Computed values

Q: What does HSE give for SrCuAs (space group P6<sub>3</sub>/mmc)?
A: The theoretical min. direct gap is 0.94 eV, the mass per unit volume is 5.55 g/cc and the energy above the lowest-energy combination of other phases is -138 meV/atom.